| compound | system | theory | remark | IR int. loss (normalized per cell, height-matched single line) [km/mol] |
|---|---|---|---|---|
| hydroxylated α-Al2O3(0001) (15.3 bridging OH/nm²) | loss peak (mostly the O-H stretch of hydrogen-bonded OH bonded to two Al) in the infrared difference spectrum (after less before, reacting groups only, field normal to the surface, 20 cm-1 line width) of the step O-H* + O-SiMe2(NMe2)* → (O)2SiMe2* + HNMe2 (earlier: SiMe2(NMe2)2 binds at O-H and loses NMe2 as HNMe2), 1.4 nm² surface cell | r2SCAN+rVV10 | not checked against measurements; the product may have lower forms | 500 |
| clean Ir(111) | loss peak (mostly the rock of CH3 bonded to O) in the infrared difference spectrum (after less before, reacting groups only, field normal to the surface, 20 cm-1 line width) of the step OMe* + H* → MeOH (earlier: MeOH dissociates at a bond to H), 1.0 nm² surface cell | r2SCAN+rVV10 | not checked against measurements; the product may have lower forms | 7.4 |
| clean Ru(0001) | loss peak (mostly the antisymmetric deformation of CH3 bonded to C) in the infrared difference spectrum (after less before, reacting groups only, field normal to the surface, 20 cm-1 line width) of the step Et* → CH2=CH2* + H* (earlier: Et is adsorbed alone), 1.0 nm² surface cell | r2SCAN+rVV10 | not checked against measurements; the product may have lower forms | 1.7 |